First-principles data

HSE06 hybrid DFT gives ordered Mg<sub>0.5</sub>Zn<sub>0.5</sub>S (space group Pna2<sub>1</sub>, #33) a computed smallest direct gap of 4.036 eV. DFT-LDA predicts that Ga<sub>3</sub>Al<sub>2</sub>Bi<sub>4</sub>Sb (space group P1, #1) has a volume of 30.1 Å³ per atom. DFT (PBEsol) gives PtPd<sub>2</sub>In<sub>3</sub> (space group P4/mmm, #123) an elastic constant C33 of 162.3 GPa, an elastic constant C44 of 50.53 GPa, a Drude plasma energy (mean over directions) of 7.145 eV, a Drude plasma energy (in the basal plane) of 7.334 eV, a Drude plasma energy (along c) of 6.752 eV and a resistivity times mean free path, ρλ (mean over directions) of 9.727 10⁻¹⁶ Ω m². PBE0 predicts that Sc2InGaN4 (space group Pm) has a computed smallest direct gap of 3.456 eV.